Crystal, Symmetry, Case, Functional, Result
Pt10CdIn, No. 65, (001) in-plane biaxial strain of +1.6%, PET-MAD-S 1.6 (machine-learned potential), volume 16.1 Å³/atom
Ga2TeSe, No. 164, -, HSE06+D3, lattice constant a 3.922 Å; lattice constant c 33.59 Å; density 5.135 g/cm³; mean distance to the nearest neighbour 2.506 Å; shortest distance from Se to its first shell of neighbours 2.507 Å; longest distance from Se to its first shell of neighbours 2.508 Å